Computed values

anatase TiO2 with 1 In for Ti and 1 Ta for Ti in 16 formula units, lowest arrangement found, stress-free, space group Pmm2, the ideal anatase cell's axes a ≤ b, single domain at 0 K and fixed strain; DFT (LDA) (remark: the same calculation in r2SCAN+rVV10 missed its lab check; functionals disagree on whether it's polar); Tr(ε_static)/3 63.2; static κ along the a axis 108; b-axis static k value 57.2; ε_c(0) 24.3
a-HfO2 (6.7 OH/nm²), N atom (bonded to 2 C and Mo; one of 2 alike) of intact adsorbed Mo(NMe2)4, θ = 0.84 nm⁻²; PBEsol ΔSCF on r²SCAN+rVV10 geometries (remark: its lab check passed, but had no case like this; one small patch, and a learned potential made the glass; a lower magnetic state wasn't used; at best metastable, as a reacted form is lower); N 1s binding energy (referenced to the vacuum level of the adsorbate-free surface, calibrated to one measured line) 402.71 eV